Crystal & Space group & Case & Functional & Remark & Result \\
\hline
Ga$_{2}$O$_{9}$Sr$_{3}$Ta & P-3m1, No. 164 & - & PBEsol & - & average DOS within approximately ±0.4 eV of the Fermi level 0.448 states/eV per atom \\
CoIr$_{2}$Ni & I4/mmm, No. 139 & Fe$_{Ni}$, 1 in 8 & HSE06 & - & average DOS within approximately ±0.4 eV of the Fermi level 0.448 states/eV per atom; spin polarisation near the Fermi level -31.86 %; total magnetization of the cell 45.92 μ_B; largest local spin magnetic moment μ$_{spin}$ 3.532 μ_B \\
AlB2-type hafnium diboride & - & F$_{B}$, 1 in 16 & r2SCAN & - & average DOS within approximately ±0.4 eV of the Fermi level 0.171 states/eV per atom \\
C$_{5}$Si$_{3}$TaTi & P3m1, No. 156 & N$_{C}$ (site 2 of 5), 1 in 20 & r2SCAN+D3(BJ)+SOC & - & average DOS within approximately ±0.4 eV of the Fermi level 0.166 states/eV per atom \\
Pd$_{5}$Pt & C2/m, No. 12 & - & BEEF-vdW & - & average DOS within approximately ±0.4 eV of the Fermi level 1.747 states/eV per atom \\
In$_{3}$Pd$_{2}$PtY$_{3}$ & P31m, No. 157 & H$_{i}^{0}$, 27-atom cell & HSE12 & - & average DOS within approximately ±0.4 eV of the Fermi level 0.470 states/eV per atom \\
Hf$_{2}$Pt$_{9}$Sb & P4/mmm, No. 123 & V$_{Pt}^{0}$ (site 1 of 4), 24-atom cell & PBEsol & - & average DOS within approximately ±0.4 eV of the Fermi level 0.391 states/eV per atom \\
S$_{6}$Sc$_{5}$ & C2/m, No. 12 & Y$_{Sc}$ (site 3 of 3), 1 in 15 & r2SCAN & - & average DOS within approximately ±0.4 eV of the Fermi level 0.393 states/eV per atom \\
Au$_{11}$CuSr & P-1, No. 2 & Cu$_{Au}^{0}$ (next to 8 Au and 2 Cu), 26-atom cell & r2SCAN+SOC & doubtful & average DOS within approximately ±0.4 eV of the Fermi level 0.257 states/eV per atom \\
Ag$_{3}$Al$_{3}$MoTi & Pmmm, No. 47 & - & AM05 & - & average DOS within approximately ±0.4 eV of the Fermi level 0.727 states/eV per atom \\
Cu$_{3}$Pd$_{3}$Sn$_{2}$ & Pmm2, No. 25 & Cu$_{Pd}^{0}$ (site 2 of 2), 32-atom cell & PBEsol & - & average DOS within approximately ±0.4 eV of the Fermi level 0.361 states/eV per atom \\
Cu$_{2}$LaSb$_{2}$ & Cmme, No. 67 & Pb$_{Sb}$ (5-fold site), 1 in 12 & r2SCAN & doubtful & average DOS within approximately ±0.4 eV of the Fermi level 0.255 states/eV per atom \\
HfMo$_{2}$S$_{6}$ & P-31m, No. 162 & - & r2SCAN+D3(BJ) & - & average DOS within approximately ±0.4 eV of the Fermi level 0.514 states/eV per atom \\
CrN$_{4}$Ti$_{2}$Zr & I4/mmm, No. 139 & V$_{Cr}^{0}$, 32-atom cell & r2SCAN & - & average DOS within approximately ±0.4 eV of the Fermi level 0.329 states/eV per atom; spin polarisation near the Fermi level 7.52 %; total magnetization of the cell 8.615 μ_B; largest local spin magnetic moment μ$_{spin}$ 2.858 μ_B \\
Al$_{4}$Ga$_{2}$LaPd & P4/mmm, No. 123 & Au$_{Pd}$, 1 in 4 & OFR2 & - & average DOS within approximately ±0.4 eV of the Fermi level 0.226 states/eV per atom \\
Co$_{5}$Fe$_{2}$Ge & Pbam, No. 55 & Al$_{Ge}$, 1 in 4 & r2SCAN & - & average DOS within approximately ±0.4 eV of the Fermi level 0.618 states/eV per atom; spin polarisation near the Fermi level -48.70 %; total magnetization of the cell 55.39 μ_B; largest local spin magnetic moment μ$_{spin}$ 3.046 μ_B \\
AgBaMg & P4/nmm, No. 129 & - & r2SCAN+D4 & - & average DOS within approximately ±0.4 eV of the Fermi level 0.718 states/eV per atom \\
Ag$_{5}$Se$_{6}$Sn & C2/m, No. 12 & Se$_{Ag}^{0}$ (site 3 of 3), 36-atom cell & BLYP & - & average DOS within approximately ±0.4 eV of the Fermi level 0.410 states/eV per atom \\
Ir5In2Sn5 & I4mm & Pb substituting for In, 1 in 6 & r2SCAN+rVV10 & doubtful: the average over energy may be far from the value at the Fermi level itself, and can even change the other way & average DOS within approximately ±0.4 eV of the Fermi level 0.385 states/eV per atom \\
Pt2B & P63/mmc & Li substituting for Pt, 1 in 16 & LAK & - & average DOS within approximately ±0.4 eV of the Fermi level 0.404 states/eV per atom \\
B2 cobalt monoaluminide & - & - & SOGGA11 & - & average DOS within approximately ±0.4 eV of the Fermi level 0.560 states/eV per atom \\
Ta2NbMoB4 & Amm2 & neutral B vacancy (site 2 of 3), 24-atom cell & r2SCAN+SOC & - & average DOS within approximately ±0.4 eV of the Fermi level 0.226 states/eV per atom \\
GeHf$_{3}$Ru$_{4}$ & Pmmm, No. 47 & Al$_{Ge}$, 1 in 4 & HSE06 & - & average DOS within approximately ±0.4 eV of the Fermi level 0.119 states/eV per atom \\
CrNiPdPt & F222, No. 22 & - & TM & - & average DOS within approximately ±0.4 eV of the Fermi level 1.016 states/eV per atom; largest local spin magnetic moment μ$_{spin}$ 2.573 μ_B \\